{"compound": "GdScO3 with the perovskite structure", "system": "pseudomorphic (001) layer, equibiaxial strain +1%, crystal symmetry P21/m", "method": "r²SCAN+rVV10", "remark": "not checked against measurements; 4f levels left out", "normalised weight w_O at the valence band edge": 0.95, "relative contribution of Sc orbitals to the CB edge": 0.80, "relative contribution of Gd orbitals to the CB edge": 0.12, "relative contribution of O orbitals to the CB edge": 0.08}
{"compound": "antipolar orthorhombic Pbca HfO2 with a silicon cation fraction of 6.25%", "system": "lattice-matched to the polar phase's (111) plane under -2% biaxial strain, own minimum-energy orientation, cation disorder from a single Hf30Si2O64 SQS", "method": "DFT-LDA", "remark": "not checked against measurements", "min(a_pc, b_pc, c_pc) [Å]": 4.906, "intermediate axis length of the pseudocubic unit cell [Å]": 4.952, "maximum pseudocubic lattice parameter [Å]": 5.117}
{"compound": "tetragonal LuCoGa5", "space_group": "P4/mmm", "system": "r2SCAN-relaxed structure", "method": "HSE06 hybrid DFT", "ballistic conductance per unit area across the (001) plane [×10¹⁵ S/m²]": 0.339, "ballistic conductance per unit area across the (100) plane [×10¹⁵ S/m²]": 0.489, "ballistic conductance per unit area across the (110) plane [×10¹⁵ S/m²]": 0.526, "ballistic conductance per unit area across the (101) plane [×10¹⁵ S/m²]": 0.467, "ballistic conductance per unit area across the (111) plane [×10¹⁵ S/m²]": 0.499}
{"compound": "tetragonal dizirconium silicide (Zr2Si)", "space_group": "I4/mcm", "system": "vacancy-mediated Zr self-diffusion jump, d = 3.53 Å, Δ(x, y, z) = (0.18, -0.5, 0) in fractional coordinates", "method": "r2SCAN meta-GGA", "remark": "not checked against measurements; not relaxed in its magnetic state", "energy barrier E_b [eV]": 3.06}
{"compound": "wurtzite ZnO", "space_group": "P63mc", "system": "vacancy of Zn next to interstitial H, charge -1, Cs symmetry", "method": "PBEsol at r²SCAN's lattice", "remark": "further local modes may be missing", "hydrogen–oxygen bond distance in the defect center [Å]": 0.996, "H···O distance from the defect H atom to the nearest acceptor it points toward [Å]": 2.488}
{"compound": "a-In–Ga–Zn–O with cation ratio In:Ga:Zn = 1:3:2", "system": "Ga atom (bonded to 4 O; 2.82 Å from the defect) at interstitial H (charge -1; as H on metal; nearest metals Zn at 1.7 Å, In at 1.8 Å, Ga at 2.8 Å, In at 3.2 Å and Zn at 3.2 Å)", "method": "r2SCAN meta-GGA", "remark": "such values missed their lab check; a learned potential made the glass; the structure isn't a minimum in HSE06; usually not the lowest form at this charge; the sign means little, as η is near 1", "NQCC C_Q for Ga-71 [MHz]": -10.2, "η_Q": 0.91}
{"compound": "a-In–Ga–Zn–O with cation ratio In:Ga:Zn = 2:1:1", "system": "O atom (neighbours Ga at 1.84 Å (which has 3 O), Ga at 1.85 Å (4 O), In at 2.32 Å (5 O); 2.38 Å from the defect) at an O vacancy holding one H (charge -1; as H on metal; the missing O was bonded to 1 In, 1 Ga and 2 Zn; nearest metals In at 1.8 Å, Zn at 2.0 Å, Zn at 2.3 Å, Ga at 2.7 Å and Ga at 3.5 Å)", "method": "LAK on r²SCAN geometries", "remark": "such values missed their lab check; a learned potential made the glass; it may ionize in a larger cell; metals trap two of the electrons, and in HSE06 such forms are almost never as stable as charge +1", "oxygen-17 quadrupolar coupling C_Q [MHz]": 4.05, "η_Q": 0.49}
{"compound": "metathesis reaction NbCl5 + Si2H6 → NbHCl4 + SiH3SiH2Cl in the gas phase", "method": "PW6B95-D3(BJ)//ωB97X-D3(BJ)", "remark": "not checked against measurements", "enthalpy barrier at 298 K with respect to the free reactants on the singlet potential energy surface [kJ mol⁻¹]": 60.2}
{"compound": "Ga–P bond cleavage in Ga(OH)2(H2O)-PH2 (a cluster model of GaP) by OH⁻ in aqueous solution", "system": "extra explicit H2O: 3, etchant: 1 mol/L, reaction type: hydrolysis", "method": "ωB97M-V/C-PCM//B3LYP-D4", "remark": "this method missed its lab check; the metal has fewer neighbors than in many solids, so may react far more easily than its film; the metal may hold too few waters; ωB97M-V's barriers on metals are below measured ones", "Gibbs energy of activation at 25 °C taken as the largest increase from the reactants or any preceding minimum [kJ mol⁻¹]": 89.1, "log₁₀(k_TST/s⁻¹) per bond (25 °C, [etchant] = 1 M)": -2.8}
{"compound": "layered perovskite Sr2TiO4 (Ruddlesden-Popper type) with Zr occupying 2 of the Ti sites in every 4 formula units", "system": "most stable configuration found, cell and ions fully relaxed, P21/c symmetry", "method": "GGA-PBEsol", "remark": "not checked against measurements", "lowest Γ-point optical phonon frequency (28-atom cell, no LO-TO splitting) [1/cm]": 65, "ω_max(Γ) (optical modes, 28-atom cell, no LO-TO splitting) [1/cm]": 801}
{"compound": "hexagonal SrHg2", "space_group": "P6/mmm", "system": "r2SCAN-relaxed structure", "method": "HSE06 hybrid DFT", "remark": "the lattice has imaginary phonons at 295 K in one or more functionals", "ballistic conductance per unit area across the (0001) plane [×10¹⁵ S/m²]": 0.386, "ballistic conductance per unit area across the (10-10) plane [×10¹⁵ S/m²]": 0.435, "ballistic conductance per unit area across the (11-20) plane [×10¹⁵ S/m²]": 0.427, "ballistic conductance per unit area across the (10-11) plane [×10¹⁵ S/m²]": 0.466}
{"compound": "the gas-phase dissociative electron attachment e⁻ + NiF(dmamp) → NiF⁻ + dmamp", "system": "dmamp: 1-dimethylamino-2-methyl-2-propoxo", "method": "B2GP-PLYP-D3(BJ)//ωB97X-D3(BJ)", "remark": "not checked against measurements; a ground state's spin is unsure", "minimum energy thermochemically required for the reaction at 0 K [eV]": 3.45}
{"compound": "bond-breaking step that turns adsorbed AlH(CH3)Cl into adsorbed Al(CH3)Cl plus hydrogen adatom on Al/Sc-terminated Al3Sc(111)", "method": "optB88-vdW//rev-vdW-DF2", "remark": "the same calculation in rev-vdW-DF2 missed its lab check", "reaction barrier measured from the adsorbed reactant [eV]": 0.01, "E_a,app (from the gas-phase reactant) [eV]": -1.70}
{"compound": "the gas-phase dissociation C2H2 → C2H + H", "system": "parent molecule: acetylene", "method": "B2GP-PLYP-D3(BJ)//ωB97X-D3(BJ)", "remark": "not checked against measurements", "bond cleavage energy at 0 K [eV]": 5.74}
{"compound": "the product complex of the gas-phase reaction SiCl3(CH2CH2CH3) + Si(CH3)(OSiH3)3 → SiCl2(CH3)(CH2CH2CH3) + SiCl(OSiH3)3", "system": "singlet; second reactant: a molecular model of a methyl; surface modeled: a low-k organosilicate", "method": "r²SCAN-D4//ωB97X-D3(BJ)", "remark": "not checked against measurements", "enthalpy relative to the separated reactants at 298 K [kJ mol⁻¹]": -25.3}
{"compound": "amorphous form of Ga2O3", "system": "Ga atom (bonded to 5 O; 3.10 Å from the defect) at interstitial H (charge +1; as a hydroxyl; nearest metals Ga at 2.4 Å, Ga at 2.6 Å, Ga at 2.6 Å, Ga at 3.1 Å and Ga at 3.4 Å)", "method": "r2SCAN meta-GGA", "remark": "not checked against measurements; a learned potential made the glass; includes a lasting rearrangement of the glass; without the cell's charged background, about 0.2 eV higher per unit of positive charge; with the core hole its sign may differ", "initial-state Ga 1s core-level binding energy shift relative to the Ga average in the defect-free film [eV]": -0.07, "initial-state Ga 1s core-level binding energy shift relative to the same atom in the defect-free structure [eV]": 0.09}